Computed values

Task: estimate the r2SCAN result for monoclinic (P21/c) HfO2 with La on 12.5% of the cation sites, Ce on 6.25% of the cation sites and compensating vacancies on 3.12% of the O sites (stress-free, one quasi-random Hf26La4Ce2O62 cell) (remark: not checked against measurements).
Answer: calculated VBM–CBM gap (counting any defect levels) 2.03 eV

Task: estimate the HSE06 on r²SCAN+rVV10 geometries result for Al0.67Sc0.33N, layered hexagonal, buckling suppressed by constraint, Si dopant on 6.25% and compensating V_cation on 2.08% of cation sites (stress-free, one quasi-random Al28Sc16Si3N48 cell) (remark: this method missed its lab check).
Answer: calculated VBM–CBM gap (counting any defect levels) 2.62 eV

Q: What does HSE06 on r²SCAN+rVV10 geometries give for polar orthorhombic (Pca21) Hf0.5Zr0.5O2 with Ta on 6.25% of the cation sites and N on 3.12% of the anion sites (stress-free, one quasi-random Hf15Zr15Ta2O62N2 cell) (remark: not checked against measurements)?
A: The calculated VBM–CBM gap (counting any defect levels) is 4.95 eV.

Q: What does r²SCAN+rVV10 give for polar orthorhombic (Pca21) ZrO2 with Ba on 3.12% of the cation sites and compensating vacancies on 1.56% of the O sites (clamped to the polar phase's (111) plane at -3% biaxial strain, in its own lowest orientation, one quasi-random Zr31BaO63 cell) (remark: not checked against measurements)?
A: The calculated VBM–CBM gap (counting any defect levels) is 4.16 eV.

Task: estimate the HSE06 on r²SCAN+rVV10 geometries result for rutile TiO2 ((111) film at -0.5% biaxial strain, space group C2/m) (remark: not checked against measurements).
Answer: calculated VBM–CBM gap 3.41 eV

Q: What does LDA give for ZrO2:Y,F (P21/c monoclinic) with 6.25% cation-site Y and 3.12% anion-site F (stress-free, one quasi-random Zr30Y2O62F2 cell) (remark: not checked against measurements)?
A: The calculated VBM–CBM gap (counting any defect levels) is 3.69 eV.

Task: estimate the HSE06 on r²SCAN+rVV10 geometries result for polar Pca2₁ Hf0.5Zr0.5O2 containing La on 6.25% of cation sites together with compensating O-site vacancies on 1.56% of O sites ((111) film at +1% biaxial strain, one quasi-random Hf15Zr15La2O63 cell) (remark: not checked against measurements).
Answer: calculated VBM–CBM gap (counting any defect levels) 5.01 eV

Task: estimate the HSE06 on r²SCAN+rVV10 geometries result for wurtzite AlN doped with 27.1% Sc on the cation sites ((0001) film at +1% biaxial strain, one quasi-random Al35Sc13N48 cell, lowest unconstrained path found for polarization reversal in 48 formula units).
Answer: calculated VBM–CBM gap (at the transition state) 4.02 eV

Q: What does HSE06 give for tetragonal (P42/nmc) ZrO2 co-doped with Y on 6.25% and Ga on 6.25% of the cation sites, with compensating vacancies on 3.12% of the O sites (stress-free, one quasi-random Zr28Y2Ga2O62 cell) (remark: not checked against measurements)?
A: The calculated VBM–CBM gap (counting any defect levels) is 5.59 eV.

Q: What does LDA give for orthorhombic antipolar ZrO2 (space group No. 61, Pbca) containing magnesium on 3.12% of its cation sites and charge-balancing oxygen vacancies on 1.56% of its O sites (clamped to the polar phase's (001) plane at +1% biaxial strain, in its own lowest orientation, one quasi-random Zr31MgO63 cell) (remark: not checked against measurements)?
A: The calculated VBM–CBM gap (counting any defect levels) is 3.64 eV.

Task: estimate the PBEsol result for wurtzite AlN with Er on 16.7% of the cation sites (stress-free, one quasi-random Al40Er8N48 cell) (remark: the same calculation in HSE06 missed its lab check; 4f levels left out).
Answer: calculated VBM–CBM gap (counting any defect levels) 3.35 eV

Q: What does r2SCAN give for wurtzite AlN with Lu on 33.3% of the cation sites ((0001) film at +1% biaxial strain, one quasi-random Al32Lu16N48 cell) (remark: the same calculation in HSE06 missed its lab check)?
A: The calculated VBM–CBM gap (counting any defect levels) is 3.49 eV.